First-principles data

Zn₂SnO₄ (P₄₁₂₂) doped with Ti on 3.12% of the Zn sites (7.7×10²⁰ cm⁻³), periodic array of neutral dopants, site beside 6 O, at the undoped r2SCAN lattice, no spin-orbit coupling; LAK on r2SCAN geometries (remark: not checked against measurements); CBM weight on Ti 0.8 %; conduction band edge spin splitting (minority minus majority) 0.009 eV